Computed values

With TPSSh, we obtain for Cs₂UI₄Br₂ (space group I4/mmm) a magnetic moment of 0.22 μ_B/atom.
With r2SCAN+rVV10+SOC, we obtain for a two-dimensional structure of WSnS₄ (space group Pmmn) (1-layer-thick film) a workfunction of 6.05 eV.
With MACE-MPA-0+D3(BJ) (machine-learned potential), we obtain for Sb₂Te₅ (space group C2/m) (remark: doubtful: it relaxed to a cell whose proportions differ from the given one's by over 8%) a min. optical phonon freq. at Γ (imag. as negative) of 11.15 cm⁻¹.
With DFT (PBEsol), we obtain for a (101̄0)-oriented film of Mg₃Y₂Au₄ (roughly 8 angstroms thick, using the ordered phase's crystallographic axes, outermost gold atoms replaced by copper) a workfunction of 3.39 eV.
With r2SCAN meta-GGA, we obtain for In₃AlP₃Sb (space group Pm) a unit-cell parameter a of 7.288 Å, a cell length b of 4.200 Å and a length of lattice vector c of 7.335 Å.
With r2SCAN meta-GGA, we obtain for Ca₂ZrPbO₆ (space group R3) an average ε∞ of 4.541, a static refractive index n(0) averaged over directions of 2.131 and a birefringence (ne − no) of -0.034.
Calculations on Al substituting for Ga in NbZn2Ga (space group P4/mmm) (1 in 8) with r2SCAN+SOC yield an average DOS within approximately ±0.4 eV of the Fermi level of 0.213 states/eV per atom.
Calculations on a chlorine substitutional on sulfur (Cl(S)) (next to 1 Pt and 2 Sn) in Sn₂PtS₆ (space group C2/m) (substituted fraction x = 1/18) with r2SCAN+D3(BJ) yield a calculated largest energy gap near the Fermi level of 1.206 eV and a calculated ε(lowest unoccupied) − ε(highest occupied) of 0.000 eV.